compound	symmetry	functional	result
PtPdAgZn	Pmmm	PBEsol	Voigt-Reuss-Hill Poisson ratio ν$_{VRH}$ 0.361; speed of sound (longitudinal, polycrystalline) 4.352 km s⁻¹; transverse elastic wave velocity in the polycrystal 2.027 km s⁻¹; Debye temperature (elastic) 276.8 K
TiTaAu	P4/nmm	LDA	ΔE$_{f}$ -0.32 eV/atom